Computed values

RPBE ΔSCF on r²SCAN+rVV10 geometries run on bare CoSi2(111), ending in a Si-Co-Si trilayer, surface Co atom (bonded to 7 Si, and to W of the adsorbate; 0.4 Å below the adsorbate-free surface's top heavy atom) beside intact adsorbed WCl5, coverage 0.91 per nm² (remark: its lab check passed, but had no case like this; may be in another magnetic state; its calibration, in a metal, may not carry over; at best metastable, as a reacted form is lower) finished: Co 2p3/2 binding energy (referenced to the Fermi level, calibrated to one measured line) = 778.69 eV
LAK on r²SCAN geometries run on amorphous indium-gallium oxide (1:1 In:Ga), O atom (bonded to 1 In and 2 Ga; 3.42 Å from the defect) at interstitial H (charge +1; as a hydroxyl; nearest metals Ga at 2.3 Å, Ga at 2.4 Å, Ga at 2.7 Å, Ga at 2.8 Å and In at 2.9 Å) (remark: such values missed their lab check; a learned potential made the glass) finished: ¹⁷O NMR quadrupolar coupling parameter C_Q = 4.32 MHz
hybrid DFT (HSE06) run on cubic In2O3, Mg dopant on an In site paired with a Zr dopant on an In site (MgIn–ZrIn), charge +1, spin 1/2, on the In site with 6 O at a mean 2.18 Å and the In site with 6 O at a mean 2.19 Å, about C1 symmetry, nucleus: In with 6 O at 2.13 to 2.19 Å, 2.19 Å from the atom with the most spin (remark: the isotropic part lacks core polarization) finished: ¹¹⁵In hyperfine A-tensor eigenvalue with the smallest absolute value = -154 MHz, A(¹¹⁵In) principal value (second largest in magnitude) = -155 MHz, largest-magnitude principal value of the ¹¹⁵In hyperfine tensor = -167 MHz
r²SCAN with HSE06 band edges run on Si2CN4 [Aea2], Pt on Si's site (remark: the carriers may be the host's own; a charge may not be stable) finished: lowest stable defect charge state = -4 e
rev-vdW-DF2 with HSE06 band edges run on MgZnO2 [Pmc21], As on Mg's site, an ordered alloy, with the pure elements as reservoirs (remark: not checked against measurements) finished: midgap formation energy = 4.04 eV, favoured charge state with the Fermi energy at the middle of the band gap = 1 e
RPBE//r²SCAN+rVV10 run on otherwise H-covered Si(110), reaction SnCl4(g) → SnCl3* + Cl* (dissociative adsorption) at two top atoms that face each other across a trough (bare Si and bare Si), 1.25 nm² cell (remark: not checked against measurements) finished: energy of the product relative to the separated reactants = -2.04 eV
hybrid DFT (HSE06) run on As substituting for Ga near the pseudomorphic In0.5Ga0.5As/InP(001) interface, 5.2 Å deep in In0.5Ga0.5As, measured from interface 1, 4-fold coordinated by As (remark: one site in one model; this method missed its lab check) finished: U_eff (q = +1) = 0.29 eV
HSE06 ΔSCF run on SiO2 on Si(001) (model 3), Si atom (bonded to 3 O at 1.63 to 1.65 Å and 1 Si at 2.53 Å; 1.3 Å from the defect's centre; 4.6 Å into the amorphous SiO2 from the interface) at an O vacancy (charge 0; 5.6 Å into the amorphous SiO2 from the interface) in a stack (remark: atoms' shifts narrowly missed their lab check; one small model of the interface; the frozen core made Si's shifts 12% too large in test molecules; includes this model's interface dipole) finished: Si 2p CLS vs. the average BE inside defect-free Si = 3.57 eV
RPBE on r²SCAN geometries run on Al [Fm-3m], Al migration by the vacancy mechanism, self-diffusion finished: Ea for diffusion, equilibrium cv = 1.16 eV
optB88-vdW//rev-vdW-DF2 run on the reaction SiH3CH3* → SiH2CH3* + H* on Si-terminated tetragonal WSi2(112) precovered with 12.9 O per nm², 1.24 nm² cell (remark: not checked against measurements; the surface itself rearranges; may include a further rebuilding of the surface) finished: ΔEr (each adsorbed species calculated separately) = -0.09 eV
LAK on r²SCAN geometries run on amorphous In-Zn oxide (In:Zn = 5:1), O atom (bonded to 4 In; 2.32 Å from the defect) at an O vacancy (charge +2; the missing O was bonded to 4 In; nearest metals In at 1.8 Å, In at 2.4 Å, In at 2.9 Å, In at 3.0 Å and Zn at 3.2 Å) (remark: such values missed their lab check; a learned potential made the glass) finished: ¹⁷O NMR quadrupolar coupling parameter C_Q = -3.01 MHz
HSE06 on r²SCAN geometries run on amorphous oxide with a metal composition of In:Ga:Zn = 3:1:1, Zn atom (bonded to 6 O at 2.00 to 2.39 Å), defect-free quenched configuration #8 (remark: such values missed their lab check; a learned potential made the glass) finished: C_Q(⁶⁷Zn) = -17.5 MHz
DD-PBE0 on HSE06 geometries run on 4H-CSi, Sc dopant on a Si site paired with F in an interstitial position (Sc_Si–F_i), 4H polytype, charge +1, spin 1/2, on the quasi-cubic site of Si, about Cs symmetry, nucleus: Si with 4 C at 1.84 to 1.97 Å and 1 Sc at 2.60 Å, 1.88 Å from the atom with the most spin (remark: the isotropic part lacks core polarization) finished: ²⁹Si a_iso = 17.9 MHz, anisotropic ²⁹Si hyperfine constant b (A∥ = a + 2b) = -1.13 MHz
binary-encounter-Bethe (BEB) theory on G0W0 levels//ωB97X-D3(BJ) run on gaseous GeHEt, name: ethylhydridogermanium (remark: this method missed its lab check) finished: peak electron-impact TICS = 10.8 Å²
hybrid DFT (HSE06) run on β-Ga2O3 [C2/m], Be dopant on a Ga site paired with a Fe dopant on a Ga site (BeGa–FeGa), lowest-energy configuration for each charge state (remark: the supercell may bias an open shell's anisotropy; not checked against measurements) finished: ΔEf (q = -1, EF = E_VBM) at a hydrostatic volume change ΔV/V0 = -1.5% = -97 meV, ΔEf (q = -1, EF = E_VBM) at a hydrostatic volume change ΔV/V0 = +1.5% = 90 meV, formation energy at -2% (001) biaxial strain relative to the unstrained crystal, charge state -1, Fermi level at the valence band maximum = -171 meV, formation energy at +2% (001) biaxial strain relative to the unstrained crystal, charge state -1, Fermi level at the valence band maximum = 53 meV, formation energy change ΔE_form at the VBM for defect charge -1 (uniaxial stress ∥ [100], -1% strain) = -2 meV, formation energy change ΔE_form at the VBM for defect charge -1 (uniaxial stress ∥ [100], +1% strain) = -1 meV
PBEsol ΔSCF on r²SCAN+rVV10 geometries run on bare NiSi(010), in the setting Pnma, whose b is the shortest axis, surface Ni atom (bonded to 5 Si, and to Ta of the adsorbate; 0.2 Å below the adsorbate-free surface's top heavy atom) beside intact adsorbed TaF5, coverage 0.89 per nm² (remark: its lab check passed, but had no case like this; the thin slab distorts; the surface is metastable, as it has a lower form; partly dissociated, with a bond stretched by over 18%; at best metastable, as a reacted form is lower) finished: Ni 2p3/2 core-level shift with respect to the substrate line = 0.14 eV